Calculated properties

B2GP-PLYP-D3(BJ)//ωB97X-D3(BJ) gives the gas-phase dissociative electron attachment e⁻ + imidazole → C3H3N2 (SMILES C1=CN=C[N]1) + H⁻ (remark: not checked against measurements) a thermochemical threshold energy at 0 K of 3.57 eV.
DFT (r2SCAN) predicts that the 36 Ga atoms in non-crystalline In-Ga oxide of metal composition In:Ga = 1:1 (pristine, quenched model 1) (remark: such values missed their lab check; a learned potential made the glass) has a mean size of the quadrupole coupling C_Q of ⁷¹Ga (over all) of 16.3 MHz, a mean size of the quadrupole coupling C_Q of ⁷¹Ga (over the 21 bonded to 4 O) of 17.5 MHz and a mean size of the quadrupole coupling C_Q of ⁷¹Ga (over the 13 bonded to 5 O) of 14.1 MHz.
optB88-vdW//rev-vdW-DF2 gives CH3NCH* dissociation to CH3N* and CH* on the Si termination of ZrSi2(021) (c < a < b setting) (remark: the same calculation in rev-vdW-DF2 missed its lab check) an activation barrier from the adsorbed reactant of 0.91 eV.
scalar-relativistic ωB97M-V predicts that an isolated pair of neutral Ta and W atoms (lowest electronic state found, head-on collision, by centre-of-mass energy) (remark: not checked against measurements) has a distance of closest approach (at 300 eV) of 0.972 Å, a distance of closest approach (at 1000 eV) of 0.753 Å and a distance of closest approach (at 3000 eV) of 0.575 Å.
a collision-limit estimate on PBE0-D3(BJ) predicts that the gas-phase reaction PbCl2 → PbCl + Cl (remark: not checked against measurements; spin-orbit coupling is treated only roughly) has a log10 of an upper bound on the high-pressure rate constant in s⁻¹ (200 °C) of -20.4, a log10 of an upper bound on the high-pressure rate constant in s⁻¹ (300 °C) of -14.1 and a log10 of an upper bound on the high-pressure rate constant in s⁻¹ (400 °C) of -9.7.
RPBE//rev-vdW-DF2 gives CH3Br(ads) → CH3(ads) + Br(ads) on the Mo(111) surface an activation barrier from the adsorbed reactant of 0.21 eV and an energy of the transition state relative to the gas-phase reactant of 0.15 eV.
r²SCAN with half a core hole predicts that an O atom (of a hydroxyl; neighbours Zn at 2.14 Å (which has 5 O), In at 2.15 Å (6 O), In at 2.57 Å (6 O); H at 0.979 Å; 0.98 Å from the defect) at interstitial H (charge +1; as a hydroxyl; nearest metals Zn at 2.4 Å, In at 2.5 Å, In at 2.7 Å, Ga at 3.0 Å and In at 3.0 Å) in amorphous In-Ga-Zn oxide (In:Ga:Zn = 3:1:2) (1 eV broadening, energy scale calibrated to ZnO's measured peak) (remark: not checked against measurements; a learned potential made the glass) has a peak cross-section of the O K-edge absorption (1st of 3 peaks) of 0.81 Mb, a peak cross-section of the O K-edge absorption (2nd of 3 peaks) of 1.40 Mb and a peak cross-section of the O K-edge absorption (3rd of 3 peaks) of 0.44 Mb.
DFT (PBEsol) predicts that the band of the antisymmetric Si-C stretch of CH3 bonded to Si (mixed with the rock of CH3 bonded to Si; 2 modes per cell) at the reacting site after the step N-H* + SiMe3(NMe2) → N-SiMe3* + HNMe2 on Si(100)-(2×1) with 0.5 ML NH2 and 0.5 ML H (one of each on every dimer, NH2 all on one side of the row) (in-plane cell area of 1.2 nm²) (remark: the product may have lower forms) has a mean length of the stretching bonds of 1.875 Å.
DFT (PBEsol) predicts that the open step along [1-100] on the (0001) surface of Ru (P63/mmc) (unreconstructed, one layer high) (remark: not checked against measurements; not resolved from the numerical error) has a step-step repulsion coefficient A (in an energy per length of A/w² for terraces of width w) of 205 meV Å.
rev-vdW-DF2 predicts that B* on Al-terminated RuAl(100) (1.4 B atoms per nm², energetically preferred site) (remark: this method missed its lab check on pure metals) has an adsorption energy (B taken from gaseous BH3 minus 3/2 H2, negative if exothermic) of 0.59 eV.
r²SCAN ΔSCF on r²SCAN+rVV10 geometries predicts that an N atom (bonded to N, and to Rh of the surface) of intact adsorbed N2 on bare Rh(111) slab (coverage 1.01 × 10¹⁴ cm⁻²) has a core-level N 1s binding energy (from the Fermi level, calibrated to one measured line) of 400.54 eV.
CCSD(T)//ωB97X-D3(BJ) predicts that ion-pair production in the gas phase (e + SnCl2(NH2)2 → SnCl(NH2)2⁺ + Cl⁻ + e) (remark: not checked against measurements) has a thermochemical threshold energy at 0 K of 7.57 eV.
PBEsol on rescaled r²SCAN geometries predicts that a free-standing [100] nanowire (d = 0.65 nm) of Ir (Fm-3m) (9 atoms in one repeat length) (remark: not checked against measurements) has an excess energy over the bulk crystal (0 K) of 2.049 eV/atom and an excess energy per nominal surface area (0 K) of 3.78 J/m².
r²SCAN + one-dimensional multiphonon theory with HSE06 coupling gives a palladium substitutional on silicon (Pd_Si) in zinc-blende SiGe (ordered alloy, total magnetic moment 0 μB for q = 0 and 1 μB for q = -1) (remark: the same atoms are lower as another defect; the spin is unsure; the carrier changes its orbital on the way; from an extrapolated curve; other routes probably dominate; such values missed their lab check badly, and real capture can be far faster) a direct multiphonon capture cross-section at 300 K (hole capture at charge -1) of 9.2e-23 cm².
B2GP-PLYP-D3(BJ)//ωB97X-D3(BJ) predicts that the gas-phase ion-pair formation e⁻ + GaO → Ga⁺ + O⁻ + e⁻ (remark: not checked against measurements) has a thermochemical threshold energy at 0 K of 8.56 eV.
one-shot HSE06 on r²SCAN+rVV10 orbitals and geometries gives a vacuum-separated HfO2 (111) slab containing 5 cation planes and constructed from the non-centrosymmetric orthorhombic structure (space group Pca2_1) (biaxially strained by +1.5%, bare surfaces, polar axis [001]) (remark: not checked against measurements) an energy of the equally strained crystal that it was cut from relative to the bulk monoclinic (P21/c) phase without strain of 86.6 meV per cation.
PBE0-D3(BJ) gives the gas-phase reaction RuO3 → RuO2 + O a Ru-O distance to the leaving ligand in the reactant of 1.664 Å, a total Wiberg-Mayer bond order to the leaving ligand of 1.56, a relaxed force constant of the bond that breaks of 809 N/m, a Bader charge on the leaving ligand in the reactant of -0.64 e and an electronic dissociation energy to unrelaxed fragments of 467 kJ/mol.
DFT-LDA predicts that AlN (wurtzite), B content 8.33% of cation sites ((0001) film, equibiaxial strain -2%, one SQS realization, cell contents Al44B4N48) (remark: the same calculation in r2SCAN+rVV10 missed its lab check) has an optical permittivity perpendicular to c of 4.48 and an optical permittivity along c of 4.75.
r²SCAN+rVV10 predicts that ZrCl4 adsorbed on fluorinated bixbyite Y2O3(111), with 3.1 bridging F per nm² (coverage 0.52 per nm², reacted: split into ZrCl3 (on O and Y) and Cl (on Y), 1 Zr-Cl bond opened) (remark: not checked against measurements; other products may be lower) has a reactive adsorption energy from the gas (negative if exothermic) of -3.70 eV.
DFT (r2SCAN) predicts that a lithium–germanium defect pair (Li_Ga–Ge_Ga) in wurtzite GaN (charge -1, Cs symmetry, local vibrational mode: the highest of 8, mostly of atoms other than the defect's Li) (remark: may lie within the host's longitudinal optical band) has an isotope shift of the harmonic wavenumber (¹⁵N in place of ¹⁴N at an N 2.08 Å from the defect's Li) of -15.4 cm-1.
DFT (r2SCAN) gives In_Al near the a-Al2O3/a-InGaZn4O7 interface (0.2 Å into the amorphous InGaZn4O7 from interface 1, at a site bonded to 5 O, Fermi level at the VBM of amorphous InGaZn4O7, against tetragonal In and fcc Al) (remark: one site in one model; not checked against measurements) a formation energy (charge 0) of 3.64 eV.
rev-vdW-DF2 gives BMe3 adsorbed on bare cubic TaN(100), distorted (adsorbed without dissociation, 0.65/nm²) (remark: the same calculation in r2SCAN+rVV10 missed its lab check; the thin slab distorts; the surface is metastable, as it has a lower form) an adsorption energy (negative if bound) of -1.14 eV.
HSE06 + Boltzmann transport with a constant mean free path predicts that Sr3Rh8B6 (Fmmm) (structure optimized with r2SCAN, axes chosen so that c > b > a) (remark: not checked against measurements) has a transverse orbital magnetoresistance Δρ/ρ (averaged over three axes, with field times mean free path at 100 T nm) of 1.9 %, a transverse orbital magnetoresistance Δρ/ρ (averaged over three axes, with field times mean free path at 1000 T nm) of 59 %, a longitudinal orbital magnetoresistance Δρ/ρ (averaged over three axes, with field times mean free path at 100 T nm) of 0.36 % and a longitudinal orbital magnetoresistance Δρ/ρ (averaged over three axes, with field times mean free path at 1000 T nm) of 5.7 %.
hybrid DFT (HSE06) predicts that O_i in a-In-Ga-Zn-O (In:Ga:Zn = 3:1:1) (at a site where it rests at charge 0 as a peroxide ion, with O bonded to In at 2.16 Å, In at 2.19 Å, and O bonded to In at 2.16 Å, In at 2.19 Å, Zn at 2.48 Å) (remark: a learned potential made the glass; not checked against measurements, and a related check on crystals missed; a single hole may be bound too weakly; one site in one model) has a transition level below conduction band (0/-1) of 0.55 eV, a transition level below conduction band (-1/-2) of 0.73 eV, a transition level above valence band (0/-1) of 1.57 eV and a transition level above valence band (-1/-2) of 1.39 eV.